| Compound | Symmetry | Case | Functional | Result |
|---|---|---|---|---|
| trigonal CdZnTe₂ | P3m1 | -1% uniaxial strain along [11-20] | PBE | harmonic mean of the directional hole effective masses 0.175 mₑ; energy relative to the unstrained structure 0.530 meV/atom; uniaxial normal stress (compression negative) -0.446 GPa |
| defect chalcopyrite HgGa2Se4 | I-4 | -1% biaxial strain in the (110) plane | GLLB-SC | harmonic mean of the directional hole effective masses 0.298 mₑ |